DFT results

amorphous-phase InGaZnO4, O atom (bonded to 3 In; 3.67 Å from the defect) at interstitial H (charge +1; as a hydroxyl; nearest metals In at 2.3 Å, Ga at 2.4 Å, In at 2.5 Å, Ga at 2.6 Å and Ga at 2.9 Å) by HSE06 on r2SCAN geometries (remark: such values missed their lab check; a learned potential made the glass) → ¹⁷O NMR quadrupolar coupling parameter C_Q 5.20 MHz